* Gd3GaO6 in R3: r²SCAN longitudinal wave velocity of the polycrystalline aggregate 5.316 km s⁻¹, transverse acoustic velocity v_T in polycrystalline form 2.699 km s⁻¹, θ_D from elastic constants 377.9 K
* Hf2CrRh in P4/mmm: GGA-PBEsol longitudinal wave velocity of the polycrystalline aggregate 4.549 km s⁻¹, transverse acoustic velocity v_T in polycrystalline form 2.355 km s⁻¹, θ_D from elastic constants 309.3 K
* RhAl3 in No. 221: PET-OMat-S (machine-learned potential) longitudinal wave velocity of the polycrystalline aggregate 6.264 km s⁻¹, transverse acoustic velocity v_T in polycrystalline form 3.108 km s⁻¹, θ_D from elastic constants 425.7 K
* Cs3SO4Cl in No. 215: SevenNet-0 (machine-learned potential) longitudinal wave velocity of the polycrystalline aggregate 3.432 km s⁻¹, transverse acoustic velocity v_T in polycrystalline form 1.616 km s⁻¹, θ_D from elastic constants 178.8 K
* LaPdBi in F-43m: PET-OMAD-S (machine-learned potential) longitudinal wave velocity of the polycrystalline aggregate 3.389 km s⁻¹, transverse acoustic velocity v_T in polycrystalline form 1.846 km s⁻¹, θ_D from elastic constants 204.5 K
* BaSrGe in No. 216: DFT-LDA longitudinal wave velocity of the polycrystalline aggregate 3.054 km s⁻¹, transverse acoustic velocity v_T in polycrystalline form 1.586 km s⁻¹, θ_D from elastic constants 157.8 K
* Ti3NbSi8 in No. 8: GGA-PBEsol longitudinal wave velocity of the polycrystalline aggregate 8.104 km s⁻¹, transverse acoustic velocity v_T in polycrystalline form 4.959 km s⁻¹, θ_D from elastic constants 674.8 K
* YCuTeS in Cm: r²SCAN longitudinal wave velocity of the polycrystalline aggregate 4.426 km s⁻¹, transverse acoustic velocity v_T in polycrystalline form 2.390 km s⁻¹, θ_D from elastic constants 275.2 K
* BaLaPt4 in No. 216: MACE-MPA-0 (machine-learned potential) longitudinal wave velocity of the polycrystalline aggregate 3.421 km s⁻¹, transverse acoustic velocity v_T in polycrystalline form 1.606 km s⁻¹, θ_D from elastic constants 194.6 K
* MoWPt8 in No. 83: GGA-PBEsol longitudinal wave velocity of the polycrystalline aggregate 4.813 km s⁻¹, transverse acoustic velocity v_T in polycrystalline form 2.496 km s⁻¹, θ_D from elastic constants 337.4 K
* TiAl7 in No. 225: PET-OMat-S (machine-learned potential) longitudinal wave velocity of the polycrystalline aggregate 6.958 km s⁻¹, transverse acoustic velocity v_T in polycrystalline form 3.674 km s⁻¹, θ_D from elastic constants 482.9 K
* WIr2Rh in No. 63: GGA-PBEsol longitudinal wave velocity of the polycrystalline aggregate 5.633 km s⁻¹, transverse acoustic velocity v_T in polycrystalline form 3.143 km s⁻¹, θ_D from elastic constants 430.8 K
* LaYSc2Sb2 in Imma: HSE longitudinal wave velocity of the polycrystalline aggregate 4.738 km s⁻¹, transverse acoustic velocity v_T in polycrystalline form 2.751 km s⁻¹, θ_D from elastic constants 302.9 K
* La2Au2S5O in P1: GGA-PBEsol longitudinal wave velocity of the polycrystalline aggregate 3.658 km s⁻¹, transverse acoustic velocity v_T in polycrystalline form 1.644 km s⁻¹, θ_D from elastic constants 197.2 K
* ZrTaV4 in No. 216: PET-OMat-S (machine-learned potential) longitudinal wave velocity of the polycrystalline aggregate 4.356 km s⁻¹, transverse acoustic velocity v_T in polycrystalline form 1.102 km s⁻¹, θ_D from elastic constants 149.2 K
* KRbLaYTe3S in No. 6: GGA-PBEsol longitudinal wave velocity of the polycrystalline aggregate 3.362 km s⁻¹, transverse acoustic velocity v_T in polycrystalline form 1.916 km s⁻¹, θ_D from elastic constants 194.3 K